First-principles data

When Nb_Zn-doped MgZnO2 (Pmc21) at 12.5% site fraction, 2.6×10²¹ Nb/cm³ (ordered alloy, periodic array of neutral dopants, at the undoped r2SCAN lattice, site symmetry m, no spin-orbit coupling) is calculated with TASK on r2SCAN geometries (remark: not checked against measurements; the host is distorted throughout the cell; another form is close in energy, and other methods may prefer it), the calculated majority-channel Nb d gap-level centroid, E − E_VBM is 3.57 eV, the calculated bottom of the majority-spin Nb d level in the gap, above the valence band edge is 3.55 eV, the calculated top of the majority-spin Nb d level in the gap above the valence band edge is 3.58 eV, the filling of the majority-spin niobium d level in the gap is 100 % and the share on Nb of the majority-spin Nb d level in the gap is 80 %.